Within LDA, nickel tantalum chloride (NiTa2Cl12) (space group P-1) (-2.4% strain applied along the [100] axis) is found to have a largest local spin magnetic moment μ_spin of 1.344 Bohr magnetons.
Within DD-RSH-CAM, GdYO4 (space group Cm) is found to have a largest local spin magnetic moment μ_spin of 6.924 Bohr magnetons.
Within r²SCAN+rVV10, Tl2MnSiSe4 (space group I-42m) is found to have a largest local spin magnetic moment μ_spin of 4.433 Bohr magnetons.
CrPtF6 (space group P-1) (spins alternating (010) planes) was studied in SOGGA, where its largest local spin magnetic moment μ_spin equals 2.557 Bohr magnetons.